Calculated properties

crystal & symmetry & system & method & remark & result \\
\hline
HCN adsorbed on the Ir (100) facet & - & - & RPBE//rev-vdW-DF2 & the same calculation in rev-vdW-DF2 missed its lab check & surface binding energy of the adsorbate, Eb (negative if bound) -1.49 eV; formation energy taking CH4(g), NH3(g) and H2(g) as reference states 1.72 eV \\
cation-codoped polar orthorhombic HfO2 containing Sr (3.12% of cation sites) and Nb (6.25% of cation sites) & - & no applied stress, random alloy modelled by one Hf29Nb2SrO64 SQS, single-domain, axis convention: 1 the longest axis, 3 parallel to P on the fluorite-referenced branch & GGA-PBEsol & not checked against measurements & 33 component of the piezoelectric strain tensor d -2.0 pm/V; 31 component of the piezoelectric strain tensor d -3.3 pm/V; 32 component of the piezoelectric strain tensor d -1.9 pm/V; 15 component of the piezoelectric strain tensor d -2.4 pm/V; 24 component of the piezoelectric strain tensor d 8.8 pm/V; d33,f (clamped film, along c) -3.63 pm/V \\
GaAs & F-43m & periodically ordered alloy containing 1 Si_Ga per 8 Ga lattice sites, neutral Ga7SiAs8 supercell, space group F-43m, (111)[11-2] shear, all other stress components relaxed & HSE06 on r²SCAN geometries & not checked against measurements; a rough estimate, from a coarse k-mesh; another distortion may set in much earlier; earlier instabilities weren't tested & ideal shear strength τ_max (estimated at the strain where the r2SCAN stress peaks) 5.65 GPa \\
rutile SnO2 & - & palladium-on-tin substitution, charge -1, spin 1/2, about C2h symmetry, nucleus: O with 2 Sn at 1.99 to 2.00 Å and 1 Pd at 2.19 Å, 2.19 Å from the atom with the most spin, mean of 2 alike & HSE & - & isotropic hyperfine parameter a for ¹⁷O -95.8 MHz; anisotropic ¹⁷O hyperfine coupling constant b (A∥ = a + 2b) -19.9 MHz; ¹⁷O NQCC 6.67 MHz; electric field gradient asymmetry parameter 0.53; spin-up minus spin-down electron count in the atom's Voronoi cell 0.124 electrons; s-orbital spin population in the atom's PAW sphere 0.012 electrons \\
the reaction Pt(cod)* + O* → Pt* + cyclo[CH(O)CH2CH2CHCHCH2CH2CH]* on Pt(111) & - & cod: 1,5-cyclooctadiene & rev-vdW-DF2 & this method puts whole depositions too far uphill & energy of reaction with all species adsorbed separately 1.38 eV \\
gaseous Pt(CO)3 & - & name: tricarbonylplatinum & binary-encounter-Bethe (BEB) theory on G0W0 levels//ωB97X-D3(BJ) & not checked against measurements & total electron impact ionisation cross-section at 70 eV 15.3 Å²; total electron impact ionisation cross-section at 100 eV 15.4 Å²; total electron impact ionisation cross-section at 200 eV 13.0 Å²; total electron impact ionisation cross-section at 500 eV 7.98 Å²; total electron impact ionisation cross-section at 1000 eV 4.94 Å² \\
aqueous cleavage of the Si-C bond of Si(OH)2-CH2 in the ring Si(OH)2CH2(SiH2CH2) (a cluster model of SiC or SiCO) by acid hydrolysis with H3O⁺ & - & 3 additional explicit water molecules, 1 M etchant, direct pathway without adduct formation & ωB97M-V/SMD//B3LYP-D4 & this method missed its lab check; probably too high, as the hydronium must stay beside the bond & relative Gibbs energy of the pre-reactive complex (25 °C, separated reactants as zero) 35.2 kJ mol⁻¹; Gibbs energy of the transition state relative to the separated reactants (Si-O forming, Si-C breaking and H transfer, 25 °C) 115.4 kJ mol⁻¹; ΔG(separated reactants → product complex) at 25 °C -128.7 kJ mol⁻¹ \\
amorphous La2Si2O7 & - & reaction Si-O + HF → Si-F + H-O of one molecule with one Si-O bond, at one 1.64 Å bond picked for a low product, with the attacked Si bonded to 4 O, and the leaving O to 1 Si and 2 La at angles of 96° and 108° to the bond & r²SCAN+rVV10 & this method missed its lab check on reaction energies; a learned potential made the glass; other bonds change too; the search is unsure in glasses with a metal & overall reaction energy from the free gas molecule and guest-free glass to the product (negative if downhill) -1.39 eV \\
(0001) surface of β-Si3N4 with 6.0 NH2 nm⁻² and 6.0 NH nm⁻² & - & etch step (*N)2(*NH)Si(NH2) + HF(g) + H2O(g) → (*N)2(*NH)SiF + H2O(g) + NH3(g) (HF replacing NH2, with H2O as the proton's relay), 1.50 nm² surface cell & RPBE//r²SCAN+rVV10 & not checked against measurements & coadsorption energy of the two molecules before reaction (negative = bound) -0.67 eV; ΔE (separated reactants → separated products) -1.14 eV; reaction energy before product desorption, relative to the separated reactants -1.39 eV; total desorption energy of both gaseous products 0.24 eV \\
N-vacancy defect near the interface between Si2N2O and Si(001) & - & 0.2 Å into the Si from interface 1, Si coordination 3 & HISS & one site in one model; the defect moves or rebonds away from this site; the same calculation in HSE06 missed its lab check & defect effective U parameter centered on charge state 0 0.26 eV \\
o-HfO2 & Pca2_1 & defect pair of a magnesium-on-hafnium substitution and a titanium-on-hafnium substitution, charge -1, spin 1/2, about C1 symmetry, nucleus: O with 1 Mg at 2.08 Å and 2 Hf at 2.24 to 2.25 Å, with the most spin & HSE & this charge is never the stable one; the electron may be partly the host's own & ¹⁷O A-tensor eigenvalue of smallest magnitude 77.4 MHz; ¹⁷O A-tensor eigenvalue of intermediate magnitude 78.8 MHz; largest-magnitude principal value of the ¹⁷O hyperfine tensor -300 MHz; core contribution to the ¹⁷O Fermi contact term 107 MHz \\
diffusion of the pair of substitutional Cl and a vacancy on Al sites along the coincidence interface of Al3Sc(111) with Ru(0001) & - & heterointerface cell of 3:13 surface cells at 16.1°, Ru lattice strained to fit by 2.7% and 2.7% & RPBE & the same calculation in r2SCAN missed its lab check; an idealized interface & segregation energy relative to the same defect in bulk Al3Sc (negative = favourable) -1.08 eV \\